Compound	Symmetry	Case	Theory	Remark	Result
BaH2Cu3V2O10	No. 12	neutral vanadium-on-Cu antisite (2-fold site), 36-atom host supercell	HSE06	not the ground state; doubtful: differences from other cells or methods may come from unequal k-meshes, smearings or other settings	largest spin moment on one atom 1.826 μB
24R-SiC	-	Re_{Si} center (site 6 of 8), dopant: Re, 4.17%	AM05	-	largest spin moment on one atom 0.593 μB
Rb2NaRuF6	Fm-3m	(110) surface, 6.0 Å film	r2SCAN+D3(BJ)	-	largest spin moment on one atom 0.688 μB
Mn2ZnC	No. 194	Mn_{Zn}^{×} center, 32-atom host supercell	HSE06	doubtful: the result may have an error that comes from the set-up or the analysis	largest spin moment on one atom 4.121 μB
Ag2CrBr6	No. 148	-	HSE06	-	largest spin moment on one atom 3.064 μB
EuFeO3	No. 62	(1 0 0) surface plane, 10.7-Å-thick slab	HISS	not the ground state	largest spin moment on one atom 5.989 μB
Cs3RbRhO4	No. 8	-	r2SCAN	-	largest spin moment on one atom 1.625 μB; median energy of the optical transitions 6.052 eV; energy of mixing from Cs4RhO4 and Rb4RhO4 in the C2/m structure 1.649 meV/atom
Tl2MnSiSe4	I-42m	-	LDA	not the ground state	largest spin moment on one atom 4.640 μB
Cs4RuO4	No. 12	(0 1 0) surface plane, 6.6-Å-thick slab	r2SCAN	-	largest spin moment on one atom 1.050 μB
Co2Pt	No. 139	(1 1 0) surface plane, 9.3-Å-thick slab	HISS	doubtful: the cells may be in different spin or electronic states, so their differences needn't come from the stated change	largest spin moment on one atom 2.327 μB
Cd11RuTe12	No. 5	-	AM05	doubtful: the moment doesn't fit the electron count, so bands are partly filled on this k-mesh	largest spin moment on one atom 1.177 μB
NiV2F12	P-1	-	r2SCAN+rVV10	-	largest spin moment on one atom 1.754 μB